SnMnAg$_{2}$Se$_{4}$ (Pmn2$_{1}$, orthorhombic); HSE06; computed band-gap energy: 1.13 eV
AuCd$_{2}$Li$_{3}$O$_{6}$ (C2/m, monoclinic); HSE06; computed band-gap energy: 3.00 eV